Computed values

Formula  Symmetry  System  Method  Remark  Result
the aqueous cleavage of the Zn-O bond of Zn(OH)(H2O)2-OGa(OH)2(H2O) (a cluster model of an oxide of In, Ga, Zn or Sn, such as IGZO or ITO) by acid hydrolysis with H3O⁺  -  3 further explicit waters, etchant at 1 mol/L, hydrolysis  LC-ωPBE-D3(BJ)/SMD//B3LYP-D4  this method missed its lab check; the metal has fewer neighbors than in many solids, so may react far more easily than its film; the metal may hold too few waters; ωB97M-V's barriers on metals are below measured ones; forms with a further bridge, which can be much lower, were left out  Gibbs energy barrier at 25 °C (largest rise from the reactants or any minimum reached first) 16.5 kJ/mol; log10 of the Eyring rate per bond in s⁻¹ (25 °C, 1 mol/L of etchant) 9.9
monoclinic Ga1 In1 O4 Zn1  P2/m, #10  O-site N, with its cations ordered, on the O site with 3 In + 1 Zn neighbours at a mean 2.12 Å, net spin 1 μB at charge +4 and 2 μB at charge +3, in a metastable form at charge +3  DD-r²SCAN + one-dimensional multiphonon theory with HSE06 coupling  it has rearranged away from the named sites; one charge is never the lowest (negative U); an unsure charge correction; from an extrapolated curve; near or past the s-wave limit, so it only shows fast capture; such values missed their lab check badly, and real capture can be far faster  direct multiphonon capture cross-section at 300 K (electron capture at charge +4) 2.1e-11 cm²